When Mn migration by the interstitial mechanism in W [Pm-3n] is calculated with r²SCAN (remark: this method missed its lab check), the energy of the highest saddle above the substitutional guest is 5.89 eV. We ran optB86b-vdW on r2SCAN geometries on Ni interstitial migration in Hf [No. 194] (remark: the same calculation in r2SCAN missed its lab check; a lower path may be missing) and found that its energy of the highest saddle above the substitutional guest is 1.12 eV.